DFT results

When orthorhombic Co₃MnPd in Imm2, No. 44 is calculated with MACE-MPA-0 (machine-learned potential), the volume is 12.3 Å³ per atom.
When HfPb in Cmcm is calculated with DFT-PBEsol, the bulk modulus B is 98 GPa.
When BaScAuTe3 in Cmcm is calculated with revPBE0, the calculated energy gap is 1.57 eV.
When trigonal O₂STm₂ in P3̄m1, No. 164 is calculated with SCAN+rVV10, the largest local magnetic moment (spin contribution) is 1.962 Bohr magnetons.
When trigonal BrH₃Yb₂ in P3̄m1, No. 164 is calculated with DFT-PBEsol, the enthalpy of formation is -1.15 eV per atom.
We ran SCAN on tetragonal BaCrLi₂O₄ in I4̄2m, No. 121 (with the lattice vectors of Li₂SrCrO₄) and found that its largest local magnetic moment (spin contribution) is 1.769 Bohr magnetons.
We ran DFT-PBEsol on orthorhombic CrOsRu₄Ta₆ in Immm, No. 71 (with the lattice vectors of V₆CrOsRu₄) and found that its average nearest-neighbour interatomic distance is 2.519 Å and its Ta-site bond length averaged over the 14 nearest neighbours is 2.733 Å.
We ran SevenNet-0 (machine-learned potential) on trigonal BaMnO₂ in P3₁21, No. 152 and found that its lowest zone-center optical phonon frequency (negative if imaginary) is 48.70 cm-1.
When ZrCoGa5 in P4/mmm is calculated with mBEEF, the N(E) within ~0.2 eV of EF is 0.357 states/eV per atom.
When rhombohedral BrCa₄HP₂ in R3̄m, No. 166 is calculated with DFT-PBEsol, the volume is 23.6 Å³ per atom.
We ran DFT-r2SCAN on cubic Lu₂S₇Zr₂ in Fd3̄m, No. 227 and found that its volume is 23.0 Å³ per atom.
We ran rVV10 on monoclinic Se₄Sn₃ in P2₁/c, No. 14 and found that its N(E) within ~0.4 eV of EF is 0.480 states/eV per atom, its Hill shear modulus is 12.11 GPa, its modulus of elasticity (Hill average) is 32.63 GPa and its ν (Hill average) is 0.347.